DFT results

Calculations on Zr3TiC2Sb2 (P3m1) with DFT-r2SCAN yield a N(E_F) including spin-orbit coupling of 0.54 per eV per atom.
Calculations on Sr2Ca3Mg4 (P-3m1) with DFT-r2SCAN yield a colour parameter L* of 83, a CIE a* of 0.00, a colour coordinate b* of 5 and a C* of 5.
Calculations on MnIn2Se2S2 (R3m) with r2SCAN+rVV10 yield a heat of formation of -0.75 eV/atom.
Calculations on La2CoScO6 (Fm-3m) with DFT-HSE06 yield a theoretical E_g^dir of 4.65 eV and a theoretical SOC-corrected band gap of 4.17 eV.